Calculated properties

SevenNet-l3i5 (machine-learned potential) predicts that CrNaRb2I6 [P-3m1] has a mean atomic volume of 45.4 Å^3/atom. DFT-LDA gives Ru2Ta3CN4 [P3m1] a ΔEf of -0.56 eV/atom.